DFT results

compound	space group	method	electronic specific heat coefficient γ calculated with r2SCAN [mJ/(mol K²)]
Nb<sub>3</sub>C<sub>2</sub>Se	P6<sub>3</sub>/mmc, no. 194	r2SCAN with the coupling to phonons	7.07
Ac<sub>3</sub>ThBi<sub>4</sub>	Cmmm, no. 65	r2SCAN with the coupling to phonons	7.01
InSnBi	I41md	r2SCAN with the coupling to phonons	6.76
ScW<sub>2</sub>C<sub>3</sub>	P6<sub>3</sub>/mcm, no. 193	r2SCAN with the coupling to phonons	1.42
Mo<sub>3</sub>Re<sub>2</sub>Tc<sub>3</sub>	R32, no. 155	r2SCAN with the coupling to phonons	36.35
ZrNb<sub>7</sub>	Im-3m, no. 229	r2SCAN with the coupling to phonons	79.47
Nb<sub>2</sub>RuB<sub>2</sub>	P4/mnc, no. 128	r2SCAN with the coupling to phonons	9.38
K<sub>2</sub>Na<sub>2</sub>Ta<sub>3</sub>WO<sub>12</sub>	R3m, no. 160	r2SCAN with the coupling to phonons	9.84
Mo<sub>6</sub>IrGe	Pm-3, no. 200	r2SCAN with the coupling to phonons	9.76
Y2NbRu2	Fdd2	r2SCAN with the coupling to phonons	20.83
Hf<sub>7</sub>Te<sub>2</sub>S	R-3m, no. 166	r2SCAN with the coupling to phonons	15.32
Mg<sub>2</sub>Zn<sub>3</sub>Ga	P6<sub>3</sub>/mmc, no. 194	r2SCAN with the coupling to phonons	4.52